First-principles data

Ba2MoO3F4 [Cc, No. 9] / TASK / calculated Eg^dir − Eg (TASK) 0.00 eV
CaTa2O6 [Pnma] / TASK / calculated Eg^dir − Eg (TASK) 0.00 eV
hafnium(IV) silicate [I4_1/amd, No. 141] / TASK / calculated Eg^dir − Eg (TASK) 0.33 eV
BaCaTe2 [R-3m, No. 166] / TASK / calculated Eg^dir − Eg (TASK) 0.72 eV
LiZnGeO2(BO3) [Pbam, No. 55] / TASK / calculated Eg^dir − Eg (TASK) 0.05 eV
InAl4N5 [Cmc21] / TASK / calculated Eg^dir − Eg (TASK) 0.00 eV
MgZnSi2O6 [R3, No. 146] / TASK / calculated Eg^dir − Eg (TASK) 0.04 eV